- Ti2GeO6 (#21): vdW-DF-cx (remark: doubtful: the cell and its end members may not have kept one structure) mixing enthalpy with respect to P6222 TiO2 and P6222 GeO2 -21.44 meV per atom